1. amorphous HfO2/amorphous InGaZnO4 heterostructure, added F atom (bonded to 2 Hf at 2.04 to 2.11 Å with an angle of 131°; 2.4 Å into the amorphous HfO2 from the interface) at an O vacancy with added 2 F (charge 0; 0.8 Å into the amorphous HfO2 from the interface) in a stack: HSE06 hybrid DFT (remark: one small model of the interface; includes a wider rearrangement of the stack; atoms move off their sites) q_IAO(F) in the ground state -0.48 e
2. SiO2/4H-SiC stack with (0001) and (000-1) interfaces (model 3), added F atom (bonded to 1 Si at 1.60 Å; 0.9 Å into the amorphous SiO2 from the interface at the Si face (0001) of 4H-SiC) at a Si dangling bond (backed by three C) with added F (charge 0; 0.1 Å into the amorphous SiO2 from the interface at the Si face (0001) of 4H-SiC) in a stack: HSE06 hybrid DFT (remark: one small model of the interface) q_IAO(F) in the ground state -0.54 e
3. Si4O5N2 on Si(001), added F atom (bonded to 1 Si at 1.64 Å; 0.9 Å into the Si from the interface) at a Si dangling bond (backed by three Si, a centre of the Pb family) with added F (charge 0; 0.9 Å into the Si from the interface) in a stack: HSE06 hybrid DFT (remark: one small model of the interface) q_IAO(F) in the ground state -0.56 e
4. amorphous HfO2/amorphous In2O3 heterostructure, added F atom (bonded to 1 Hf at 2.09 Å and 2 In at 2.29 to 2.31 Å; 0.3 Å into the amorphous In2O3 from the interface) at an O vacancy with added 2 F (charge 0; 0.8 Å into the amorphous In2O3 from the interface) in a stack: HSE06 hybrid DFT (remark: one small model of the interface) q_IAO(F) in the ground state -0.49 e
5. SiO2 on (001) silicon (model 2), added F atom (bonded to 1 Si at 1.61 Å; 0.2 Å into the amorphous SiO2 from the interface) at a regular Si-Si bond with added 2 F (charge 0; 1.1 Å into the Si from the interface) in a stack: HSE06 hybrid DFT (remark: one small model of the interface) q_IAO(F) in the ground state -0.55 e
6. a-Al2O3/(-201) β-Ga2O3 heterostructure, added F atom (bonded to 2 Al at 1.83 to 1.85 Å with an angle of 131°; 0.9 Å into the amorphous Al2O3 from the interface) at an O vacancy with added F (charge +1; 0.9 Å into the amorphous Al2O3 from the interface) in a stack: HSE06 hybrid DFT (remark: one small model of the interface; the glass has partly ordered) q_IAO(F) in the ground state -0.46 e